First-principles data

With vdW-DF2, we obtain for La2Rh2Ga (Cmce) (remark: doubtful: it includes the strain energy of another functional's geometry) an energy of formation of -0.75 eV/atom.
Calculations on a (010) slab of orthorhombic Al₃Cu₂CoZrHf₂ (Amm2) (film thickness 16.7 Å) with GGA-PBEsol yield a density of states within about 0.2 eV of the Fermi level of 0.730 states/eV per atom.
Calculations on a neutral native tantalum interstitial in trigonal VNb₄TaC₃ (P3m1) (36 atoms/cell) with GGA-PBEsol yield a density of states within about 0.4 eV of the Fermi level of 0.548 states/eV per atom.
Calculations on a substitutional sulfur impurity at the carbon site (6-fold site) in trigonal VNb₂CN₂ (P3m1) (site fraction 1/8) with optB88-vdW yield a density of states within about 0.4 eV of the Fermi level of 0.434 states/eV per atom.